Computed values

Calculations on a Ga monovacancy next to substitutional N on the O site in monoclinic Ga2O3 (on the Ga site with 4 O neighbours at a mean 1.84 Å and the O site with 3 Ga neighbours at a mean 1.87 Å, net spin 1 μB at charge +1 and 2 μB at charge 0, in a metastable form at charge +1) with HISS (remark: it has rearranged away from the named sites; the same atoms are lower as another defect; one charge is never the lowest (negative U); such values missed their lab check) yield a structural relaxation energy of the q = +1 state from the atomic positions of the q = 0 state of 2.58 eV.
With B3LYP-D4/C-PCM with no outer waters, we obtain for the [Hf(C9H6NO)(OH)5]²⁻ dianion in the aqueous phase (pentagonal bipyramidal, singlet, ligand bound by 1 phenolic O and 1 ring N; ligand, in any protonation state: 8-hydroxyquinolinate) an O-H bond distance (most positive H) of 0.967 angstrom, a ZPE of 504.0 kJ mol⁻¹ and a CN(Hf) of 7.
Calculations on the band of the bend of SiH bonded to three C (mixed with the Si-C stretch of C bonded to four Si; the highest in wavenumber of 3 such; one mode per cell) at the reacting site after the step SiH4(g) → SiH3* + H* (at two bonded surface atoms (bare Si and bare C)) on 4H-SiC(11-20) surface with all other sites capped by H (1.1 nm² cell) with r²SCAN+rVV10 (remark: the product may have lower forms) yield a relative contribution of the named vibration to the band of 57 %.
Calculations on an Al atom (in AlCl2; bonded to 2 Cl, and to 2 N of the surface) of the adsorbed product of the step N-H* + AlCl3 → N-AlCl2* + HCl on TiN(111) with a complete NH monolayer at the would-be N positions (coverage 1.08 per nm²) with r²SCAN ΔSCF on r²SCAN+rVV10 geometries (remark: not checked against measurements; an idealized termination; the product may have lower forms) yield an Al 2p3/2 BE shift from Al with 3 bonded Cl neighbors in AlCl3 vapor (WF of the adsorbate-free surface added) of -5.88 eV, an aluminum 2p3/2 chemical shift (initial-state part, relative to aluminum bonded to 3 Cl in AlCl3 vapour, after adding the work function of the surface without adsorbates) of -3.51 eV and a final-state (FS) term of the Al 2p3/2 CLS (ref. Al bound to 3 Cl in AlCl3 gas, adsorbate-free surface WF added) of -2.37 eV.
Calculations on the reaction Ga-O-H* + SiH3(NiPr2) → Ga-O-SiH3* + HNiPr2 (next cycle's ligand exchange; following O-H* + GaMe3 → O-GaMe2* + CH4 and then O-GaMe2* + H2O → O-GaMe(OH)* + CH4 and then O-GaMe(OH)* + H2O → O-Ga(OH)2* + CH4; the grafted Ga is bonded to one O and one OH of the surface) on (101) face of α-cristobalite (SiO2) bearing 4.9 single silanols (≡Si–OH) per square nanometre (1.63 nm² cell) with HSE06-D3(BJ)//r²SCAN+rVV10 with a ωB97M-V cluster correction (remark: not checked against measurements; the reference surface relaxed to a lower form; the starting fragment isn't quite the equation's) yield a reactant adsorption energy (negative if bound) of -0.92 eV, an energy of the separated products relative to the separated reactants of -0.64 eV, an E(adsorbed products before desorption) − E(separated reactants) of -1.06 eV and an energy cost of releasing the product molecule from the surface into the gas phase of 0.42 eV.
Calculations on an O atom (neighbours Ga at 1.77 Å (which has 4 O), Ga at 1.79 Å (4 O)) in amorphous gallium-zinc oxide (5:1 Ga:Zn) (defect-free, quenched sample 2, 1 eV broadening, energy scale calibrated to ZnO's measured peak) with LAK with a full core hole on r²SCAN geometries (remark: such values missed their lab check; a learned potential made the glass) yield a photon energy at which the O K-edge absorption cross section first reaches 0.25 Mb of 531.62 eV, an E_centroid (O K-edge XAS, 528–548 eV) of 538.28 eV, an oxygen K-edge absorption peak energy (1st of 3 peaks) of 533.9 eV, an O K-edge photoabsorption peak location (no. 2 of 3) of 536.4 eV and an O K-edge XAS peak energy E_peak (3rd of 3) of 542.1 eV.
Calculations on Tc on Si's site in β-Si3N4 in P63/m (net spin 0 μB at charge -1 and 1 μB at charge -2) with DD-r²SCAN yield an E(2-/-) - E_VBM of 5.23 eV and an E_CBM - E(2-/-) of 1.72 eV.
With HISS, we obtain for interstitial O near the interface of SiO2 on the polar faces of Al0.25Ga0.75N (5.1 Å into the Al0.25Ga0.75N from interface 2, the N face, (000-1), of Al0.25Ga0.75N against SiO2, bonded to 2 Al + 2 Ga at charge +2, bonded to 3 Al at charge -2, Fermi level at the VBM of Al0.25Ga0.75N, against O2 molecules) (remark: one site in one model; not converged with the cell's size; not checked against measurements) a formation energy of the defect with charge q = -2 of 6.91 eV.
Calculations on Mo diffusion along the coincidence interface of Ru(0001) with Ta-terminated WC-type TaN(0001) (matched at 16:13 surface cells, rotated by 13.9°, TaN strained by 2.2% and 2.2%) with r²SCAN (remark: this method missed its lab check; an idealized interface; metastable, as the host can rebuild around the defect) yield an energy of the Mo_Ru–V_Ru pair relative to the most stable Mo state there of 1.38 eV.
Calculations on a surface Cu atom (bonded to H and 9 Cu, and to Al of the adsorbate; 0.1 Å above the adsorbate-free surface's top heavy atom; one of 2 alike) beside intact adsorbed AlH3(NEtMe2) on adsorbate-free Cu(111) (coverage 1.14 per nm²) with PBEsol ΔSCF on r²SCAN+rVV10 geometries (remark: its lab check passed, but had no case like this; at best metastable, as a reacted form is lower) yield a Cu 2p3/2 binding energy (referenced to the Fermi level, calibrated to one measured line) of 933.26 eV and a Cu 2p3/2 chemical shift referenced to the substrate's own Cu 2p3/2 line of 0.45 eV.
Calculations on a regular N atom (as a self-trapping site) near the interface of SiO2 on Si3N4 (3.1 Å into the amorphous Si3N4 from interface 1, at a site bonded to 3 Si) with HSE (remark: one site in one model; the glass itself may hold the carrier; this method missed its lab check; includes rebonding) yield a charge transition level above the a-Si3N4 VBM for -2 → -1, at the fixed geometry of the initial charge state of 1.98 eV, a relaxation energy after the vertical transition from charge -2 to -1 of 1.88 eV and a mass-weighted structural difference between the equilibrium geometries in charge states -1 and -2 of 8.5 amu^½ Å.
With r²SCAN, we obtain for vacancy-assisted Be migration in Zr in P63/mmc (on Zr's site, paired with a vacancy of Zr) a magnetic moment of Be at the transition state of 0 μ_B, a relaxation volume at the saddle point of -19.3 Å^3 and a shortest Be-Zr interatomic distance at the saddle point of 2.67 angstrom.